{"compound": "β-Si3N4", "space_group": "P63/m", "system": "Ti(i), net spin 3 μB at charge +1 and 2 μB at charge 0", "method": "r2SCAN", "remark": "one charge is never the lowest (negative U); such values missed their lab check", "free-to-bound emission linewidth at 0 K (hole capture in charge state 0) [eV]": 0.54}
{"compound": "unsupported 8-cation-layer (101) slab cleaved from ferroelectric o-HfO2 (Pca21)", "system": "polar axis c, with 2 × (O replaced by 2 F) on each face per 36 Å² cell", "method": "r²SCAN+rVV10", "remark": "not checked against measurements", "E(parent bulk) − E(monoclinic P21/c bulk) [meV per cation]": 44.8}
{"compound": "the gas-phase dissociation PCl2(NEtMe)⁻ → PCl(NEtMe) + Cl⁻", "method": "ωB97M-V//ωB97X-D3(BJ)", "remark": "not checked against measurements", "dissociation energy D_0 [eV]": 0.74}
{"compound": "NaBi", "space_group": "P4/mmm", "system": "r2SCAN structure", "method": "r²SCAN + spin-orbit coupling", "remark": "without dispersion, so weakly bound layers or chains may lie too far apart; the lattice has imaginary phonons at 295 K in one or more functionals", "areal ballistic conductance for transport normal to the (001) plane [×10¹⁵ S/m²]": 0.162, "areal ballistic conductance for transport normal to the (100) plane [×10¹⁵ S/m²]": 0.476, "areal ballistic conductance for transport normal to the (110) plane [×10¹⁵ S/m²]": 0.548, "areal ballistic conductance for transport normal to the (101) plane [×10¹⁵ S/m²]": 0.408, "areal ballistic conductance for transport normal to the (111) plane [×10¹⁵ S/m²]": 0.509}
{"compound": "F-terminated amorphous SiO2 (4.1 F nm⁻²)", "system": "reaction MoCl5 → MoCl4* + Cl*, 1.45 nm² cell, gas at 10 Pa", "method": "transition-state theory on optB88-vdW//r²SCAN+rVV10", "remark": "r2SCAN+rVV10 missed its lab check on sticking probabilities; one patch of a glass that a learned potential made; the slab has a lower form; with estimated vibrations", "log10 of the net rate per site in s⁻¹ at 150 °C, ignoring competing reactions": -24.3, "log10 of the net rate per site in s⁻¹ at 250 °C, ignoring competing reactions": -19.9, "log10 of the net rate per site in s⁻¹ at 350 °C, ignoring competing reactions": -16.9, "log10 of the net rate per site in s⁻¹ at 450 °C, ignoring competing reactions": -14.7}
{"compound": "HF-mediated Mo–O bond scission in the MoO3 model cluster MoO2(OH)-OMoO2OH in water", "system": "3 further explicit waters, etchant at 1 mol/L, a path on which the metal first binds the new group", "method": "ωB97M-V/C-PCM//B3LYP-D4", "remark": "this method missed its lab check; includes the metal's uptake of water; the metal may hold too few waters; forms with a further bridge, which can be much lower, were left out", "relative Gibbs energy of the pre-reactive complex (25 °C, separated reactants as zero) [kJ/mol]": 36.6, "free energy of TS1 (Mo–F formation with H transfer) relative to the isolated reactants at 25 °C [kJ/mol]": 35.4, "ΔG of the intermediate vs. separated reactants (bond intact, new ligand other than H2O on the metal, 25 °C) [kJ/mol]": -43.5, "ΔG_TS2 relative to the free reactants (Mo-O breaking, T = 25 °C) [kJ/mol]": 38.0, "relative Gibbs energy of the post-reaction complex (25 °C, separated reactants as zero) [kJ/mol]": 20.6}
{"compound": "orthorhombic RuB2", "method": "optB88-vdW//rev-vdW-DF2", "remark": "not checked against measurements; has imaginary modes", "formation enthalpy at 298 K including harmonic vibrational contributions [eV atom⁻¹]": -0.258}
{"compound": "gas-phase reaction of Rh(CH2CHCH2)(CO)2 with Si2H6 giving the oxidative-addition product Rh(CH2CHCH2)(SiH3)2(CO)2", "method": "transition-state theory with Eckart tunneling on PW6B95-D3(BJ)//ωB97X-D3(BJ)", "remark": "the same calculation in ωB97M-V missed its lab check on rates; may be far slower at low pressure", "log10 k at 100 °C (high-pressure limit, k in cm³ molecule⁻¹ s⁻¹)": -19.1, "log10 k at 200 °C (high-pressure limit, k in cm³ molecule⁻¹ s⁻¹)": -18.2, "log10 k at 300 °C (high-pressure limit, k in cm³ molecule⁻¹ s⁻¹)": -17.6, "log10 k at 400 °C (high-pressure limit, k in cm³ molecule⁻¹ s⁻¹)": -17.2}